Simulation summary

With r2SCAN+rVV10, we obtain for a t-HfO2 (101) slab in vacuum (P42/nmc, 6 cation layers) (indexed on a 3.6 × 3.6 × 5.2 Å cell, with 2 H2O taken up on each face, doped with 2 La for Hf and 1 O vacancy per 45 Å² cell, dopants in the second cation layer at the face with the lower vacuum level before doping) (remark: not checked against measurements) a solution energy (taking up hexagonal La2O3 and giving off monoclinic HfO2) of -0.137 eV per La.
With PBEsol on r2SCAN+rVV10 geometries, we obtain for a freestanding Hf0.5Zr0.5O2 membrane with (001) faces and 6 cation layers, derived from the monoclinic P21/c polymorph (Hf and Zr in alternate planes, 2×1 cell, bare, doped with 2 La for Hf and 1 O vacancy per 53 Å² cell, dopants in the outermost cation layer at the face with the lower vacuum level before doping) (remark: not checked against measurements; includes a lasting rearrangement of the host) a solution energy (taking up hexagonal La2O3 and giving off monoclinic HfO2) of -0.822 eV per La and a change on doping in the vacuum-level step (face with the higher vacuum level before doping minus face with the lower vacuum level before doping) of 1.59 eV.
With PBEsol on r2SCAN+rVV10 geometries, we obtain for a free-standing (110) film of 6 cation layers cut from rutile (P42/mnm) TiO2 (2×1 cell, bare, doped with 1 La for Ti and 1 interstitial H per 38 Å² cell, dopants in the outermost cation layer) (remark: not checked against measurements) a solution energy (taking up hexagonal La2O3 and H2O and giving off rutile TiO2) of -0.224 eV per La and a change on doping in the vacuum-level step (face near the dopants minus far face) of -2.60 eV.
Calculations on a freestanding ZrO2 membrane with (001) faces and 6 cation layers, derived from the monoclinic P21/c polymorph (2×1 cell, bare, doped with 1 La for Zr and 1 F for O per 54 Å² cell, dopants in the middle layers) with r2SCAN+rVV10 (remark: not checked against measurements) yield a solution energy (taking up hexagonal La2O3 and HF and giving off monoclinic ZrO2 and H2O) of -0.786 eV per La and a magnitude of the change on doping in the vacuum-level step of 0.00 eV.